Calculated properties

β-Si3N4(0001) with 6.0 OH and 6.0 NH per nm², Cl atom (bonded to Si; accepting 2 H bonds from O) of intact adsorbed Si2Cl6, coverage 0.67 per nm²
functional: r2SCAN on r2SCAN+rVV10 geometries
remark: the surface is metastable, as it has a lower form; partly dissociated, with a bond stretched by over 18%; a bond of the surface opens
Bader charge of Cl (ground state): -0.72 e
Bader charge of Cl (with the core hole, counting its charge): 0.00 e
adsorbate's gain of Bader electrons with the core hole (which overstates the charge transfer): 0.14

CoSi (cobalt monosilicide) in P213, #198, one Cl atom captured by the Si monovacancy, Cl coordinated by 7 Co and 3 Si
functional: r²SCAN
Bader charge of Cl: -0.53 e
Bader volume of Cl: 12.8 Å³